Computed values

AgCuPtO4 in C2/m | r2SCAN meta-GGA | ΔEf -0.5 eV atom⁻¹
Sr2IrTaO6 in C2/m, p-type transport | r²SCAN+SOC | Seebeck coefficient (1e+18 cm⁻³ doping, 300 K) 737 uV/K | Seebeck coefficient (1e+19 cm⁻³ doping, 300 K) 539 uV/K | Seebeck coefficient (1e+20 cm⁻³ doping, 300 K) 343 uV/K | Seebeck coefficient (1e+21 cm⁻³ doping, 300 K) 159 uV/K
Ag2GeF6 in P21/c, holes | r²SCAN+SOC (remark: The holes are so heavy that they may hop rather than move in bands, which the calculation assumes) | Seebeck coefficient (1e+18 cm⁻³ doping, 600 K) 895 uV/K | Seebeck coefficient (1e+19 cm⁻³ doping, 600 K) 696 uV/K | Seebeck coefficient (1e+20 cm⁻³ doping, 600 K) 498 uV/K | Seebeck coefficient (1e+21 cm⁻³ doping, 600 K) 300 uV/K
FeIn(AsO4)2 in I-4m2 | r²SCAN+U and HSE06 (remark: signs depend on the cell's orientation) | piezoelectric charge coefficient d15 -7.5 pC/N | piezoelectric charge coefficient d31 1.6 pC/N
IrSiS in P21/c | r2SCAN meta-GGA | phonon free energy at 50 K 53 meV atom⁻¹ | phonon free energy at 100 K 51 meV atom⁻¹ | phonon free energy at 200 K 41 meV atom⁻¹ | phonon free energy at 298 K 22 meV atom⁻¹ | phonon free energy at 600 K -75 meV atom⁻¹ | phonon free energy at 1000 K -261 meV atom⁻¹
Lu5Y11O24 in P1 | r2SCAN meta-GGA (remark: signs depend on the cell's orientation) | piezoelectric charge coefficient d11 -0.3 pC/N | piezoelectric charge coefficient d12 0.0 pC/N | piezoelectric charge coefficient d13 0.1 pC/N | piezoelectric charge coefficient d14 0.1 pC/N | piezoelectric charge coefficient d15 0.0 pC/N | piezoelectric charge coefficient d16 0.0 pC/N
YSiTe3 in P-31m | r²SCAN+SOC (remark: The undoped crystal's own electrons and holes change the coefficient by 10 μV/K or more up to 10¹⁸ per cm³ at 900 K, and the second set's often at heavier doping and lower temperature too. Those values hang on the gap, and on giving electrons and holes the same relaxation time. r2SCAN usually makes a gap too narrow. HSE06 gives these bands a gap of 1.21 eV) | Seebeck coefficient along a at zero doping and T = 600 K -276 uV/K | Seebeck coefficient along a at zero doping and T = 900 K -240 uV/K | intrinsic c-axis thermopower at 600 K 676 uV/K | intrinsic c-axis thermopower at 900 K 564 uV/K
DySb in Fm-3m | HSE06 hybrid DFT | intrinsic Seebeck coefficient at 300 K with DOS scattering -1 uV/K | intrinsic Seebeck coefficient at 600 K with DOS scattering -3 uV/K | intrinsic Seebeck coefficient at 900 K with DOS scattering -4 uV/K
BaCaSi in Pnma, conduction electrons | r²SCAN+SOC (remark: The undoped crystal's own electrons and holes change the coefficient by 10 μV/K or more up to 10¹⁸ per cm³ at 600 K and up to 10¹⁹ at 900 K, and the second set's often at heavier doping and lower temperature too. Those values hang on the gap, and on giving electrons and holes the same relaxation time. r2SCAN usually makes a gap too narrow. HSE06 gives these bands a gap of 0.68 eV) | Seebeck coefficient (1e+18 cm⁻³ doping, 300 K) -359 uV/K | Seebeck coefficient (1e+19 cm⁻³ doping, 300 K) -176 uV/K | Seebeck coefficient (1e+20 cm⁻³ doping, 300 K) -62 uV/K | Seebeck coefficient (1e+21 cm⁻³ doping, 300 K) -29 uV/K
defect chalcopyrite HgGa2S4 in I-4, at 300 K | r2SCAN meta-GGA | cubic force at classical thermal amplitudes (% of harmonic) 19 | four-phonon percentage of the total scattering rate of heat-carrying phonons 16 | coherence contribution to lattice thermal conductivity in percent 3
KCuZrSe3 in Cmcm | r²SCAN+SOC (remark: The undoped crystal's own electrons and holes change the coefficient by 10 μV/K or more up to 10¹⁹ per cm³ at 600 K and up to 10¹⁹ at 900 K, and the second set's often at heavier doping and lower temperature too. Those values hang on the gap, and on giving electrons and holes the same relaxation time. r2SCAN usually makes a gap too narrow. HSE06 gives these bands a gap of 0.96 eV) | c-axis electrical conductivity per relaxation time σ/τ of the undoped material at 300 K 0.00018 ×10¹⁸ per Ω m s | c-axis electrical conductivity per relaxation time σ/τ of the undoped material at 600 K 0.052 ×10¹⁸ per Ω m s | c-axis electrical conductivity per relaxation time σ/τ of the undoped material at 900 K 0.42 ×10¹⁸ per Ω m s
B31 NiSi | r2SCAN meta-GGA | compressive thermal stress along a per unit temperature rise in a fixed cell at 300 K 5.7 MPa/K | thermal pressure slope ∂Pth/∂T along b at 300 K 4.1 MPa/K | compressive thermal stress along c per unit temperature rise in a fixed cell at 300 K 5.0 MPa/K